Computed values

With r2SCAN+rVV10, we obtain for SnVO3F (space group Pnma) a net moment of 0.0 μB per atom.

Calculations on KSbTeSe (space group P21/m) with vdW-DF-cx yield a net moment of 0.0 μB per atom.

Calculations on CuV2Se4 (space group Fd-3m) with r2SCAN meta-GGA yield a net moment of 0.4 μB per atom.

Calculations on CoGaSb2 (space group P2_12_12_1) with r2SCAN+rVV10 yield a net moment of 0.0 μB per atom.

With r2SCAN meta-GGA, we obtain for Sr4ScO5 (space group R-3m) a net moment of 0.0 μB per atom.

Calculations on TaGa2Ge2 (space group Pmma) with r2SCAN meta-GGA yield a net moment of 0.0 μB per atom.

With r2SCAN+U, we obtain for LiYVO4 (space group Pnma) a net moment of 0.0 μB per atom.

With r2SCAN meta-GGA, we obtain for Mg19SbCN9S2 (space group P6_3/mmc) a net moment of 0.0 μB per atom.

With r2SCAN meta-GGA, we obtain for Fe4CN3 (space group P-43m) a net moment of 0.0 μB per atom.

With r2SCAN meta-GGA, we obtain for CuAlSn2 (space group P2_1) a net moment of 0.0 μB per atom.

With r2SCAN meta-GGA, we obtain for HfTi7MnB18 (space group C2) a net moment of 0.1 μB per atom.

Calculations on Zn2Ni2O5 (space group C2/m) with r2SCAN+U yield a net moment of 0.2 μB per atom.

With r2SCAN meta-GGA, we obtain for BaCaSn4 (space group P-3m1) a net moment of 0.0 μB per atom.

Calculations on La2CoSb3 (space group P4/nmm) with r2SCAN+rVV10 (remark: the magnetic order is undecided) yield a net moment of 0.2 μB per atom.

With DFT (PBEsol), we obtain for Y2Fe3Ru (space group R-3m) a net moment of 0.9 μB per atom.

Calculations on Ni2MoO6 (space group P1) with r2SCAN+U (remark: the magnetic order is undecided) yield a net moment of 0.0 μB per atom.

With r2SCAN meta-GGA, we obtain for CaSnN2 (space group R-3m) a net moment of 0.0 μB per atom.

Calculations on TiMo3Sn2 (space group Pmm2) with r2SCAN meta-GGA yield a net moment of 0.0 μB per atom.

With r2SCAN meta-GGA, we obtain for Ni2GeSi (space group P2_1/m) a net moment of 0.0 μB per atom.

Calculations on TlOsO3 (space group R-3) with r2SCAN meta-GGA yield a net moment of 0.6 μB per atom.

Calculations on Cu3Co3O8 (space group C2/m) with r2SCAN+U yield a net moment of 0.0 μB per atom.

Calculations on Cu3MoO3 (space group P-1) with r2SCAN meta-GGA yield a net moment of 0.0 μB per atom.

With r2SCAN meta-GGA, we obtain for Ca3Ru (space group R-3m) (remark: the magnetic order is undecided) a net moment of 0.1 μB per atom.

With r2SCAN meta-GGA, we obtain for CaCuSF (space group P4/nmm) a net moment of 0.0 μB per atom.

Calculations on AlGeSe (space group P-3m1) with r2SCAN+rVV10 yield a net moment of 0.0 μB per atom.

With r2SCAN+U, we obtain for Cs4Cu5Al3F24 (space group C2/m) (remark: the magnetic order is undecided) a net moment of 0.1 μB per atom.

With r2SCAN meta-GGA, we obtain for MnFeGe2 (space group P4/mmm) a net moment of 0.0 μB per atom.

Calculations on Li2AgO2 (space group Immm) with r2SCAN meta-GGA yield a net moment of 0.0 μB per atom.

Calculations on Sr2YGaO5 (space group P2_1/c) with r2SCAN+U yield a net moment of 0.0 μB per atom.

With r2SCAN+rVV10, we obtain for BiAlO4 (space group I4_1md) a net moment of 0.0 μB per atom.

Calculations on Nb3Pd (space group Pm-3n) with r2SCAN meta-GGA yield a net moment of 0.0 μB per atom.

Calculations on Ti5NbC5 (space group C2/m) with r2SCAN meta-GGA yield a net moment of 0.0 μB per atom.